| crystal | symmetry | case | method | net magnetic moment [μB per atom] |
|---|---|---|---|---|
| Fe2CoNiGe8 | Immm | +1.6% (010) biaxial strain, out-of-plane dimension fixed | DFT (PBEsol) | 0.10 |